Calculated properties

crystal  symmetry  case  method  largest long-lived d-shell local moment in the paramagnetic state [μ_B]  largest instantaneous d-shell moment m_inst [μ_B]  quasiparticle mass renormalization
Co7In  Fm-3m  at 7.5 GPa  PBEsol+DMFT  0.715  1.634  2.092